First-principles data

When ZrSe2 in P-3m1 is calculated with derived from AMSET without the carriers' screening of phonons (r2SCAN's bands fitted to HSE06's, with spin-orbit coupling), and from the phonons' Boltzmann equation (r2SCAN+rVV10), the maximum p-type thermoelectric figure of merit at 600 K (κL scaled from 300 K) is 0.103.
We ran derived from AMSET without the carriers' screening of phonons (r2SCAN's bands fitted to HSE06's, with spin-orbit coupling), and from the phonons' Boltzmann equation (r2SCAN) on tetragonal BeCdSi₂P₄ in I4̄, No. 82 and found that its maximum p-type thermoelectric figure of merit at 600 K (κL scaled from 300 K) is 0.2.
When tetragonal Cu₂InAlS₄ in I4̄, No. 82 is calculated with derived from AMSET without the carriers' screening of phonons (r2SCAN's bands fitted to HSE06's, with spin-orbit coupling), and from the phonons' Boltzmann equation (r2SCAN), the maximum p-type thermoelectric figure of merit at 600 K (κL scaled from 300 K) is 0.36.
We ran derived from AMSET without the carriers' screening of phonons (r2SCAN's bands fitted to HSE06's, with spin-orbit coupling), and from the phonons' Boltzmann equation (r2SCAN) on tetragonal Be₂GeSiAs₄ in I4̄, No. 82 and found that its maximum p-type thermoelectric figure of merit at 600 K (κL scaled from 300 K) is 0.091.
We ran derived from AMSET without the carriers' screening of phonons (r2SCAN's bands fitted to HSE06's, with spin-orbit coupling), and from the phonons' Boltzmann equation (r2SCAN+rVV10) on monoclinic Sr₅As₂P₆ in C2/m, No. 12 (temperature: 600, bands: hse06, carriers: holes, doping: 19) and found that its maximum p-type thermoelectric figure of merit at 600 K (κL scaled from 300 K) is 0.173.
When chalcopyrite ZnSiAs2 in I-42d is calculated with derived from AMSET without the carriers' screening of phonons (r2SCAN's bands fitted to HSE06's, with spin-orbit coupling), and from the phonons' Boltzmann equation (r2SCAN), the maximum p-type thermoelectric figure of merit at 600 K (κL scaled from 300 K) is 0.182.
When tetragonal Li₂HgSiTe₄ in I4̄2m, No. 121 is calculated with derived from AMSET without the carriers' screening of phonons (r2SCAN's bands fitted to HSE06's, with spin-orbit coupling), and from the phonons' Boltzmann equation (r2SCAN+rVV10), the maximum p-type thermoelectric figure of merit at 600 K (κL scaled from 300 K) is 0.471.
We ran derived from AMSET without the carriers' screening of phonons (r2SCAN's bands fitted to HSE06's, with spin-orbit coupling), and from the phonons' Boltzmann equation (r2SCAN) on CuGaSeS in I212121 and found that its maximum p-type thermoelectric figure of merit at 600 K (κL scaled from 300 K) is 0.327.